First-principles data

At the r2SCAN level, K2ZnGeS4 (space group I-4) shows a density of 2.84 g/cm³, an energy above competing phases of 25 meV/atom and a cohesive energy of 3.41 eV/atom.

According to r2SCAN, Li3LaBi2 (space group P-3m1) has a density of 6.50 g/cm³, an energy above competing phases of -28 meV/atom and a cohesive energy of 3.09 eV/atom.

At the r2SCAN level, Li3PbTl2 (space group P-3m1) shows a density of 8.32 g/cm³, an energy above competing phases of -2 meV/atom, a cohesive energy of 2.23 eV/atom and a states at Fermi level of 0.32 per eV per atom.

At the r2SCAN+rVV10 level, KMo4S8 (space group P-1) shows a density of 3.88 g/cm³, an energy above competing phases of 67 meV/atom, a cohesive energy of 4.78 eV/atom and a states at Fermi level of 0.16 per eV per atom.

At the r2SCAN level, SrCu2SiSe4 (space group I222) shows a density of 4.92 g/cm³, an energy above competing phases of 39 meV/atom and a cohesive energy of 3.89 eV/atom.

According to r2SCAN+rVV10, Nb3Ta3Te8 (space group P-6) has a density of 8.46 g/cm³, an energy above competing phases of 25 meV/atom, a cohesive energy of 5.12 eV/atom and a states at Fermi level of 0.44 per eV per atom.

At the r2SCAN+rVV10 level, AsNdOPt (space group P4/nmm) shows a density of 10.06 g/cm³, an energy above competing phases of 92 meV/atom and a states at Fermi level of 0.32 per eV per atom.

At the r2SCAN level, NiSi4 (space group P3m1) shows a density of 3.57 g/cm³, an energy above competing phases of 110 meV/atom, a cohesive energy of 4.77 eV/atom and a states at Fermi level of 0.32 per eV per atom.

According to r2SCAN+rVV10, Cl2ITl (space group R-3m) has a density of 5.51 g/cm³ and a cohesive energy of 2.34 eV/atom.

According to r2SCAN, lithium carbodiimide (Li2CN2) (space group I4/mmm) has a density of 1.54 g/cm³, an energy above competing phases of -366 meV/atom and a cohesive energy of 4.83 eV/atom. As measured, it has a density of 1.51 g/cm³ (tetragonal).

According to r2SCAN, copper monosulfide (CuS) (space group F-43m) has a density of 4.61 g/cm³, an energy above competing phases of 15 meV/atom, a cohesive energy of 3.70 eV/atom and a states at Fermi level of 0.82 per eV per atom. When CuS (P63/mmc) is measured, the cohesive energy is 668 kJ/mol, or 3.46 eV per atom (heats of formation). When CuS (covellite, P63/mmc) is measured, the density is 4.7 g/cm³ (specific gravity of mineral).

According to r2SCAN, I2KO6Rb (space group R3m) has a density of 4.30 g/cm³, an energy above competing phases of 5 meV/atom and a cohesive energy of 3.11 eV/atom.

According to HSE06, NaSeTeZr (space group R3m) has a density of 5.33 g/cm³.

At the r2SCAN+D4 level, zirconium(IV) chloride (ZrCl4) (space group P2_1/c) shows a density of 2.89 g/cm³ and an energy above competing phases of 75 meV/atom. Experimentally, ZrCl4 (monoclinic, P2/c) has a density of 2.803 g/cm³ (288 K).

At the r2SCAN+rVV10 level, Cl21K11Na10 (space group C2/m) shows a density of 2.10 g/cm³ and a cohesive energy of 3.35 eV/atom.

According to r2SCAN, Al5As3Sb2 (space group I-4m2) has a density of 3.95 g/cm³, an energy above competing phases of 32 meV/atom and a cohesive energy of 3.62 eV/atom.